Relaxed structures from a DFT study of Al on Sn's site next to Ta on Sn's site in SnO2 (P42/mnm)

They can include metastable forms and reference structures, such as a clean host or a free molecule. Learned potentials proposed many of the starting structures, and made any amorphous part.

A periodic cell (AlO192Sn94Ta, charge +1, net moment 1 μB), relaxed in r2SCAN:
288
Lattice="9.5192 9.5192 9.602 9.5192 -9.5192 -9.602 -9.5192 9.5192 -9.602" pbc="T T T"
O -0.921 0.922 -17.608
Sn -0.001 0 -15.997
O 1.456 1.456 -15.999
O 3.837 -3.836 -14.399
Sn 2.377 -2.378 -14.397
O -0.921 0.921 -14.38
O 3.831 0.924 -14.397
Sn -2.379 2.378 -14.397
Sn 2.38 2.381 -14.4
O 0.921 3.831 -14.397
Sn 4.768 -4.769 -12.806
O 6.217 -3.305 -12.803
O 3.284 -1.442 -12.788
Sn -0.001 0 -12.767
Sn 4.756 0.002 -12.799
O 1.451 1.451 -12.778
O 6.212 1.457 -12.8
O -1.445 3.287 -12.788
O 3.304 3.307 -12.801
Sn -4.77 4.769 -12.806
Sn 0 4.757 -12.799
Sn 4.771 4.772 -12.806
O -3.305 6.216 -12.803
O 1.458 6.211 -12.8
O 6.23 6.229 -12.825
Sn 7.148 -7.148 -11.21
O 3.839 -3.838 -11.203
Sn 2.38 -2.381 -11.191
Sn 7.14 -2.382 -11.203
O 5.678 -0.926 -11.201
O 3.824 0.921 -11.191
Sn -2.383 2.382 -11.191
Sn 2.388 2.389 -11.197
Sn 7.139 2.382 -11.202
O 0.918 3.824 -11.191
O 5.674 3.833 -11.201
O -5.691 5.692 -11.205
O -0.925 5.681 -11.201
O 3.833 5.678 -11.201
Sn -7.15 7.149 -11.21
Sn -2.383 7.141 -11.203
Sn 2.381 7.14 -11.202
Sn 7.135 7.136 -11.209
O -0.904 0.904 -11.096
O 8.065 -6.22 -9.606
Sn 4.764 -4.765 -9.602
O 6.218 -3.306 -9.603
O 3.298 -1.451 -9.592
O 8.062 -1.456 -9.603
Sn 4.764 -0.001 -9.599
O 1.415 1.414 -9.595
O 6.213 1.458 -9.601
O -1.455 3.301 -9.592
O 3.281 3.284 -9.579
O 8.06 3.308 -9.602
Sn -4.766 4.765 -9.602
Sn -0.003 4.765 -9.599
Sn 4.749 4.75 -9.598
O -3.305 6.217 -9.603
O 1.459 6.212 -9.601
O 6.21 6.209 -9.604
O -6.224 8.069 -9.606
O -1.46 8.066 -9.603
O 3.304 8.063 -9.602
O 8.059 8.062 -9.608
Ta -0.001 0 -9.483
Sn 7.142 -7.143 -8.002
O 10.442 -5.685 -8.001
O 3.836 -3.835 -8.007
O 8.596 -3.839 -8.001
Sn 2.376 -2.377 -7.996
Sn 7.142 -2.383 -8.002
O 5.688 -0.922 -8.003
O 10.441 -0.925 -8.002
O -0.888 0.889 -7.991
O 3.819 0.912 -8.003
O 8.595 0.925 -8.002
Sn 2.345 2.347 -7.974
Sn -2.379 2.378 -7.996
Sn 7.14 2.381 -8.001
O 0.908 3.818 -8.003
O 5.672 3.827 -7.999
O 10.44 3.84 -8.001
O -5.686 5.687 -7.997
O -0.921 5.692 -8.003
O 3.827 5.675 -7.999
O 8.594 5.685 -8.001
Sn -7.144 7.143 -8.002
Sn -2.385 7.143 -8.002
Sn 2.38 7.142 -8.001
Sn 7.136 7.137 -8.003
O -3.843 8.596 -8.001
O 0.921 8.594 -8.002
O 5.682 8.594 -8.001
O 10.438 8.598 -8.006
O -5.684 10.445 -8.001
O -0.924 10.445 -8.002
O 3.84 10.443 -8.002
O 8.065 -6.221 -6.397
Sn 4.752 -4.753 -6.398
Sn 9.519 -4.763 -6.399
O 6.216 -3.304 -6.401
O 10.975 -3.307 -6.4
O 3.312 -1.462 -6.415
O 8.064 -1.458 -6.401
Al -0.001 0 -6.367
Sn 4.762 -0.003 -6.403
Sn 9.518 0 -6.401
O 1.375 1.374 -6.42
O 6.214 1.456 -6.403
O 10.972 1.458 -6.401
O -1.465 3.316 -6.415
O 3.278 3.282 -6.398
O 8.061 3.307 -6.4
Sn 4.748 4.749 -6.4
Sn -4.754 4.753 -6.398
Sn -0.005 4.764 -6.403
Sn 9.517 4.764 -6.399
O -3.303 6.215 -6.401
O 1.457 6.213 -6.403
O 6.211 6.211 -6.4
O 10.971 6.221 -6.397
O -6.224 8.069 -6.397
O -1.461 8.067 -6.401
O 3.304 8.064 -6.4
O 8.06 8.063 -6.397
Sn -4.765 9.52 -6.399
Sn -0.001 9.519 -6.401
Sn 4.762 9.519 -6.399
O -3.306 10.975 -6.4
O 1.459 10.971 -6.401
O 6.222 10.97 -6.397
O -0.891 0.893 -4.919
O 3.822 -3.821 -4.802
O 8.594 -3.842 -4.797
O 13.359 -3.831 -4.803
Sn 7.139 -2.381 -4.8
Sn 11.898 -2.38 -4.801
Sn 2.347 -2.348 -4.819
O 5.684 -0.923 -4.801
O 10.442 -0.925 -4.8
O 3.826 0.916 -4.812
O 8.594 0.925 -4.8
O 13.352 0.923 -4.801
Sn -2.349 2.349 -4.819
Sn 2.333 2.335 -4.827
Sn 7.138 2.38 -4.801
Sn 11.897 2.382 -4.8
O 0.912 3.825 -4.812
O 5.677 3.831 -4.803
O 10.442 3.842 -4.797
O -0.922 5.688 -4.801
O 3.832 5.681 -4.803
O 8.595 5.689 -4.795
Sn -2.382 7.141 -4.8
Sn 2.379 7.14 -4.801
Sn 7.137 7.139 -4.798
O -3.845 8.593 -4.797
O 0.921 8.593 -4.8
O 5.686 8.595 -4.795
O 10.437 8.598 -4.778
O -0.924 10.445 -4.8
O 3.843 10.446 -4.797
Sn -2.381 11.899 -4.801
Sn 2.38 11.898 -4.8
O -3.834 13.358 -4.803
O 0.92 13.351 -4.801
O 5.68 13.355 -4.797
Sn -0.001 0 -3.271
O 8.062 -1.456 -3.2
O 12.825 -1.458 -3.202
O 3.282 -1.439 -3.215
Sn 4.754 0.002 -3.205
Sn 9.518 0 -3.2
Sn 14.282 -0.002 -3.205
O 1.447 1.446 -3.206
O 15.754 1.439 -3.215
O 6.211 1.458 -3.202
O 10.974 1.457 -3.2
O -1.443 3.286 -3.214
O 3.287 3.291 -3.223
O 8.059 3.309 -3.198
O 12.822 3.304 -3.201
Sn 4.746 4.747 -3.204
Sn 0.001 4.756 -3.205
Sn 9.516 4.763 -3.197
O 1.459 6.211 -3.202
O 6.213 6.212 -3.199
O 10.962 6.232 -3.186
O -1.46 8.066 -3.2
O 3.305 8.062 -3.198
O 8.066 8.069 -3.176
Sn -0.001 9.519 -3.2
Sn 4.761 9.518 -3.197
O 1.458 10.973 -3.2
O 6.233 10.962 -3.186
O -1.461 12.828 -3.202
O 3.3 12.825 -3.201
Sn -0.003 14.283 -3.205
O 1.44 15.753 -3.214
O 5.675 -0.925 -1.604
O 10.442 -0.925 -1.6
O 15.201 -0.927 -1.604
O -0.918 0.919 -1.632
O 3.835 0.928 -1.604
O 8.594 0.926 -1.6
O 13.361 0.926 -1.604
Sn 2.382 2.384 -1.607
Sn 7.136 2.379 -1.6
Sn 11.9 2.379 -1.601
O 0.924 3.835 -1.604
O 5.684 3.842 -1.599
O 10.442 3.839 -1.599
O 15.208 3.827 -1.603
O -0.924 5.679 -1.604
O 3.842 5.687 -1.599
O 8.599 5.696 -1.589
Sn 2.378 7.138 -1.6
Sn 7.129 7.13 -1.595
O 0.922 8.593 -1.6
O 5.693 8.599 -1.589
O -0.924 10.446 -1.6
O 3.839 10.446 -1.599
Sn 2.377 11.902 -1.601
O 0.922 13.36 -1.604
O 5.678 13.357 -1.601
O -0.926 15.204 -1.604
O 10.421 8.615 -1.494
Sn -0.001 0 -0.021
Sn 4.754 0.001 -0.001
Sn 9.518 0 0
Sn 14.282 0 -0.001
O 1.458 1.458 -0.006
O 6.213 1.456 0
O 10.977 1.454 -0.001
O 15.741 1.451 -0.004
O 3.307 3.31 -0.002
O 8.058 3.307 0.001
O 12.822 3.303 -0.001
Sn -0.001 4.756 -0.001
Sn 4.768 4.769 0.004
Sn 9.52 4.754 0.003
O 1.457 6.212 0
O 6.236 6.236 0.023
O 10.972 6.218 0.01
O 3.304 8.062 0.001
O 8.102 8.105 0.007
Sn -0.001 9.519 0
Sn 4.753 9.521 0.003
O 1.455 10.976 -0.001
O 6.219 10.971 0.01
O 3.299 12.826 -0.001
Sn -0.002 14.283 -0.001
O 1.452 15.74 -0.004
Sn 2.381 2.383 1.6
Sn 7.137 2.378 1.601
Sn 11.901 2.376 1.6
O 5.689 3.844 1.603
O 10.438 3.828 1.599
O 15.202 3.833 1.605
O 3.845 5.693 1.603
O 8.609 5.701 1.599
Sn 2.377 7.138 1.601
Sn 7.172 7.173 1.628
O 5.698 8.608 1.599
O 10.405 8.631 1.611
O 3.829 10.442 1.599
Sn 2.375 11.903 1.6
O 5.681 13.355 1.595
O 3.306 3.309 3.202
O 8.06 3.307 3.199
O 12.82 3.304 3.201
Sn 4.769 4.77 3.202
Sn 9.521 4.756 3.199
O 6.239 6.238 3.204
O 10.982 6.204 3.187
O 3.303 8.064 3.199
O 8.142 8.146 3.182
Sn 4.755 9.523 3.199
O 6.205 10.981 3.187
O 3.301 12.824 3.201
O 10.408 8.626 4.683
O 8.605 5.695 4.79
Sn 7.184 7.185 4.775
O 5.691 8.604 4.79
O 5.695 13.34 4.8
O 8.069 8.073 6.396
O 10.435 8.601 7.97

A periodic cell (AlO192Sn94Ta), relaxed in r2SCAN:
288
Lattice="9.5192 9.5192 9.602 9.5192 -9.5192 -9.602 -9.5192 9.5192 -9.602" pbc="T T T"
O 0.92 -0.92 -17.607
O -0.922 0.921 -17.607
Sn -0.001 0 -15.996
O 1.457 1.458 -15.998
O 3.837 -3.838 -14.399
Sn 2.379 -2.379 -14.397
O 0.92 -0.92 -14.38
O -0.921 0.921 -14.38
O 3.832 0.924 -14.397
Sn -2.38 2.38 -14.397
Sn 2.382 2.383 -14.4
O -3.839 3.838 -14.399
O 0.923 3.833 -14.397
Sn 4.772 -4.773 -12.807
O 6.217 -3.305 -12.803
O 3.286 -1.444 -12.789
Sn -0.001 0 -12.766
Sn 4.757 0.002 -12.799
O 1.452 1.453 -12.779
O 6.213 1.458 -12.801
O -1.444 3.287 -12.789
O 3.307 3.308 -12.8
Sn -4.773 4.773 -12.807
Sn 0.001 4.758 -12.799
Sn 4.774 4.775 -12.806
O -3.306 6.218 -12.803
O 1.457 6.214 -12.801
O 6.23 6.231 -12.828
Sn 7.149 -7.15 -11.21
O 5.69 -5.691 -11.203
O 3.839 -3.84 -11.205
Sn 2.38 -2.381 -11.191
Sn 7.141 -2.383 -11.203
O 5.68 -0.925 -11.201
O 3.825 0.92 -11.193
Sn -2.382 2.382 -11.191
Sn 2.389 2.39 -11.196
Sn 7.14 2.383 -11.202
O -3.84 3.84 -11.205
O 0.919 3.826 -11.193
O 5.676 3.833 -11.201
O -5.692 5.691 -11.203
O -0.926 5.681 -11.201
O 3.832 5.677 -11.201
Sn -7.151 7.15 -11.21
Sn -2.383 7.141 -11.203
Sn 2.382 7.141 -11.202
Sn 7.135 7.136 -11.211
O 0.903 -0.904 -11.1
O -0.905 0.904 -11.1
O 8.066 -6.22 -9.604
Sn 4.764 -4.765 -9.603
O 6.217 -3.305 -9.603
O 3.302 -1.455 -9.594
O 8.064 -1.458 -9.603
Sn 4.764 -0.002 -9.599
O 1.415 1.415 -9.599
O 6.214 1.459 -9.603
O -1.455 3.303 -9.594
O 3.281 3.282 -9.578
O 8.062 3.306 -9.601
Sn 4.748 4.749 -9.598
Sn -4.766 4.765 -9.603
Sn -0.002 4.765 -9.599
O -3.306 6.218 -9.603
O 1.458 6.215 -9.603
O 6.208 6.209 -9.604
O -6.221 8.066 -9.604
O -1.458 8.065 -9.603
O 3.305 8.062 -9.601
O 8.059 8.06 -9.607
Ta -0.001 0 -9.475
Sn 7.141 -7.142 -8.002
O 5.684 -5.684 -7.996
O 10.444 -5.683 -8
O 3.836 -3.837 -8.008
O 8.595 -3.84 -8.001
Sn 2.377 -2.378 -7.997
Sn 7.141 -2.383 -8.001
O 0.89 -0.89 -7.998
O 5.692 -0.92 -8.003
O 10.443 -0.923 -8.002
O -0.891 0.891 -7.999
O 3.822 0.911 -8.006
O 8.594 0.923 -8.002
Sn 2.341 2.342 -7.97
Sn -2.379 2.378 -7.997
Sn 7.139 2.38 -8.001
O -3.838 3.837 -8.008
O 0.91 3.823 -8.006
O 5.674 3.828 -7.999
O 10.441 3.84 -8.001
O -5.685 5.685 -7.996
O -0.921 5.692 -8.003
O 3.827 5.675 -7.999
O 8.593 5.683 -8
Sn -7.143 7.142 -8.002
Sn -2.384 7.142 -8.002
Sn 2.38 7.14 -8.001
Sn 7.135 7.136 -8.003
O -3.84 8.596 -8.001
O 0.922 8.595 -8.002
O 5.682 8.594 -8
O -5.684 10.444 -8
O -0.924 10.444 -8.002
O 3.839 10.442 -8.001
O 8.067 -6.222 -6.396
Sn 9.519 -4.762 -6.399
Sn 4.749 -4.75 -6.397
O 6.216 -3.303 -6.401
O 10.974 -3.304 -6.4
O 3.315 -1.465 -6.416
O 8.067 -1.46 -6.401
Sn 4.759 -0.003 -6.404
Sn 9.518 0 -6.401
O 1.375 1.376 -6.424
O 6.212 1.457 -6.403
O 10.97 1.46 -6.401
O -1.466 3.316 -6.416
O 3.279 3.28 -6.397
O 8.063 3.304 -6.4
Sn 4.745 4.746 -6.4
Sn -4.751 4.75 -6.397
Sn -0.004 4.76 -6.404
Sn 9.518 4.762 -6.399
O -3.304 6.217 -6.401
O 1.456 6.214 -6.403
O 6.209 6.21 -6.4
O 10.97 6.222 -6.396
O -6.222 8.068 -6.396
O -1.461 8.068 -6.401
O 3.303 8.064 -6.4
O 8.061 8.062 -6.396
Sn -4.763 9.52 -6.399
Sn -0.001 9.519 -6.401
Sn 4.761 9.519 -6.399
O -3.305 10.975 -6.4
O 1.459 10.971 -6.401
O 6.221 10.971 -6.396
Al -0.001 0 -6.347
O 0.892 -0.893 -4.909
O -0.894 0.893 -4.909
O 3.819 -3.819 -4.803
O 8.592 -3.842 -4.797
O 13.356 -3.833 -4.803
Sn 7.138 -2.38 -4.801
Sn 11.9 -2.379 -4.801
Sn 2.339 -2.34 -4.817
O 5.687 -0.92 -4.802
O 10.444 -0.923 -4.8
O 3.825 0.912 -4.811
O 8.593 0.923 -4.8
O 13.349 0.92 -4.802
Sn -2.341 2.34 -4.817
Sn 2.325 2.325 -4.83
Sn 7.137 2.379 -4.801
Sn 11.898 2.38 -4.801
O -3.82 3.82 -4.803
O 0.912 3.826 -4.811
O 5.681 3.834 -4.803
O 10.444 3.843 -4.797
O -0.921 5.688 -4.802
O 3.832 5.681 -4.803
O 8.595 5.687 -4.795
Sn -2.381 7.139 -4.801
Sn 2.378 7.138 -4.801
Sn 7.135 7.136 -4.798
O -3.843 8.593 -4.797
O 0.922 8.594 -4.8
O 5.686 8.596 -4.795
O -0.924 10.445 -4.8
O 3.841 10.445 -4.797
Sn -2.38 11.901 -4.801
Sn 2.379 11.899 -4.801
O -3.834 13.357 -4.803
O 0.919 13.35 -4.802
Sn -0.001 0 -3.273
O 8.065 -1.458 -3.2
O 12.827 -1.459 -3.202
O 3.288 -1.444 -3.212
Sn 4.752 0.001 -3.205
Sn 9.518 0 -3.2
Sn 14.284 -0.001 -3.205
O 1.448 1.449 -3.201
O 15.748 1.445 -3.212
O 6.21 1.459 -3.202
O 10.971 1.459 -3.2
O -1.445 3.289 -3.212
O 3.288 3.288 -3.226
O 8.061 3.306 -3.199
O 12.823 3.302 -3.201
Sn 4.743 4.744 -3.204
Sn 0 4.753 -3.205
Sn 9.517 4.761 -3.197
O 1.458 6.211 -3.202
O 6.211 6.212 -3.198
O 10.962 6.232 -3.187
O -1.459 8.066 -3.2
O 3.305 8.062 -3.199
O 8.066 8.067 -3.177
Sn -0.001 9.519 -3.2
Sn 4.76 9.518 -3.197
O 1.457 10.973 -3.2
O 6.231 10.963 -3.187
O -1.459 12.827 -3.202
O 3.301 12.824 -3.201
Sn -0.002 14.285 -3.205
O 1.443 15.749 -3.212
O 0.917 -0.918 -1.629
O 5.679 -0.923 -1.604
O 10.444 -0.923 -1.6
O 15.2 -0.926 -1.602
O -0.919 0.918 -1.629
O 3.837 0.927 -1.602
O 8.593 0.924 -1.6
O 13.358 0.923 -1.604
Sn 2.383 2.384 -1.609
Sn 7.135 2.378 -1.6
Sn 11.901 2.378 -1.601
O 0.926 3.838 -1.602
O 5.685 3.843 -1.599
O 10.444 3.839 -1.599
O -0.924 5.68 -1.604
O 3.842 5.686 -1.599
O 8.598 5.694 -1.591
Sn 2.378 7.136 -1.6
Sn 7.129 7.13 -1.594
O 0.923 8.594 -1.6
O 5.693 8.6 -1.591
O -0.925 10.444 -1.6
O 3.837 10.444 -1.599
Sn 2.377 11.902 -1.601
O 0.922 13.359 -1.604
O -0.928 15.201 -1.602
Sn -0.001 0 -0.022
Sn 4.755 0 -0.002
Sn 9.518 0 0
Sn 14.282 0 -0.002
O 1.459 1.46 -0.005
O 6.213 1.457 0.001
O 10.976 1.455 -0.001
O 15.739 1.453 -0.002
O 3.309 3.31 -0.002
O 8.06 3.304 -0.001
O 12.823 3.301 -0.001
Sn 0 4.756 -0.002
Sn 4.77 4.771 0.004
Sn 9.52 4.754 0.003
O 1.456 6.214 0.001
O 6.237 6.238 0.024
O 10.973 6.217 0.008
O 3.304 8.061 -0.001
O 8.103 8.104 0.003
Sn -0.001 9.519 0
Sn 4.753 9.521 0.003
O 1.453 10.977 -0.001
O 6.216 10.974 0.008
O 3.3 12.824 -0.001
Sn -0.001 14.283 -0.002
O 1.452 15.74 -0.002
Sn 2.383 2.384 1.599
Sn 7.138 2.379 1.601
Sn 11.901 2.377 1.601
O 5.691 3.845 1.603
O 10.439 3.827 1.599
O 3.844 5.692 1.603
O 8.607 5.697 1.596
Sn 2.378 7.139 1.601
Sn 7.177 7.178 1.632
O 5.696 8.608 1.596
O 3.826 10.44 1.599
Sn 2.376 11.902 1.601
O 3.309 3.309 3.202
O 8.062 3.306 3.199
O 12.821 3.303 3.201
Sn 4.773 4.774 3.202
Sn 9.522 4.76 3.198
O 6.238 6.24 3.205
O 10.984 6.203 3.186
O 3.305 8.063 3.199
O 8.143 8.143 3.178
Sn 4.759 9.523 3.198
O 6.202 10.985 3.186
O 3.302 12.822 3.201
O 8.606 5.693 4.791
Sn 7.193 7.194 4.772
O 5.692 8.607 4.791
O 8.07 8.07 6.401
